Simulation summary

| Formula | Case | Functional | Remark | Hf 4f7/2 binding energy (referenced to the vacuum level of the adsorbate-free surface, calibrated to one measured line) [eV] |
|---|---|---|---|---|
| hydroxyl-covered monoclinic HfO₂(001) with a bridging OH density of 7.6 × 10¹⁴ cm⁻² | Hf atom (in C8H25HfN4; bonded to 4 N, and to 2 O of the surface) of reacted Hf(NMe2)4 (turned into C8H25HfN4 (with H from the slab, on Hf and O)), adsorbate coverage of 0.95 per nm² | HSE06 ΔSCF on r2SCAN+rVV10 geometries | its lab check passed, but had no case like this; its calibration, in a metal, may not carry over; other products may be lower; less sure for a transition metal in a compound | 21.13 |
| SiO₂ (amorphous, 4.1 surface OH per nm²) | Hf atom (in a molecule with no bond to the surface; bonded to O and 11 C) of intact adsorbed Hf(MeCp)2Me(OMe), adsorbate coverage of 0.69 per nm² | HSE06 ΔSCF on r2SCAN+rVV10 geometries | its lab check passed, but had no case like this; one small patch, and a learned potential made the glass; the surface is metastable, as it has a lower form; its calibration, in a metal, may not carry over; less sure for a transition metal in a compound | 21.16 |